DFT results

* one Pt atom on free-standing monolayer h-BN with a four-atom hole (one N and its three neighbours): r²SCAN+rVV10 (remark: not checked against measurements; the atom falls into the opening, which then holds it; leaving the opening costs more) ΔE‡ for passage through the sheet, relative to the landing site 0.00 eV
* hydroxylated (101) face of α-cristobalite (SiO₂) bearing 4.9 Q³ silanols per nm², etch step (*NH)2(*O)SiF + HF(g) → (*NH)2SiF2 + *OH (HF breaking the Si-O back bond; NH in place of two of the site's O neighbours), 1.63 nm² cell: HSE06-D3(BJ)//r²SCAN+rVV10 (remark: not checked against measurements) adsorption energy of the pre-reaction complex (negative if exothermic) -0.63 eV, ΔE_rxn from isolated reactants to product -0.03 eV, energy change on forming the product from the separated reactants at the most favourable site identified -0.11 eV